Simulation summary

Crystal & Space group & Theory & Remark & Heat of formation [eV/atom] \\
\hline
GaAl4P2Sb3 & Cm & HSE06 & - & -0.40 \\
Ba$_2$SrAu$_3$Zn$_6$Ga$_3$ & Fmm2 & r2SCAN+D4 & - & -0.45 \\
Eu-Ga compound EuGa & C2/m & HSE06 & doubtful: it includes the strain energy of another functional's geometry & -0.38 \\
Cu-Zn compound Cu$_6$Zn & R$\bar{3}$ & BEEF-vdW & doubtful: it includes the strain energy of another functional's geometry & -0.01 \\
niobium iron germanide (NbFeGe) & Pnma & r2SCAN+rVV10 & - & -0.25 \\
CsPdC2N2Br & I4/mmm & r2SCAN & - & -0.37 \\
Cr-Ir-Rh compound Cr$_{12}$Ir$_3$Rh & Fm$\bar{3}$ & SevenNet-l3i5 (machine-learned potential) & - & -0.10 \\
BaBiS$_2$F & P4/nmm & r2SCAN+SOC & - & -1.93 \\